Calculated properties

With MACE-MPA-0 (machine-learned potential), we obtain for 4H-Ge (applied [0001]–[11-20] shear of +3%) (remark: without LO-TO splitting) a highest zone-center phonon frequency of 275 cm-1. Experimentally, unstrained Ge (diamond type, Fd-3m) has a highest zone-centre phonon of 301 cm⁻¹ (Raman scattering).
With PBEsol, we obtain for monoclinic Ge<sub>4</sub>IrPd<sub>3</sub> (space group #12) (remark: without LO-TO splitting) a highest zone-center phonon frequency of 236 cm-1.
Calculations on Nb7Sn (space group I4/mmm) with MACE-MPA-0 (machine-learned potential) (remark: without LO-TO splitting) yield a highest zone-center phonon frequency of 201 cm-1.
With PBEsol, we obtain for tetragonal Al<sub>5</sub>NbRh (space group #123) (remark: without LO-TO splitting) a highest zone-center phonon frequency of 368 cm-1.
With SevenNet-l3i5 (machine-learned potential), we obtain for monoclinic CrNb<sub>3</sub> (space group #12) (remark: doubtful: it relaxed to a cell whose proportions differ from the given one's by over 8%; without LO-TO splitting) a highest zone-center phonon frequency of 232 cm-1.
Calculations on orthorhombic Al<sub>2</sub>Co<sub>4</sub>NiPt (space group #65) with MACE-MPA-0 (machine-learned potential) (remark: without LO-TO splitting) yield a highest zone-center phonon frequency of 329 cm-1.
Calculations on cubic GePdTi (space group #216) with SevenNet-0 (machine-learned potential) (remark: without LO-TO splitting) yield a highest zone-center phonon frequency of 192 cm-1.
With CHGNet 0.3.0 (machine-learned potential), we obtain for trigonal Ca<sub>3</sub>CdNb<sub>2</sub>O<sub>9</sub> (space group #164) (remark: without LO-TO splitting) a highest zone-center phonon frequency of 851 cm-1.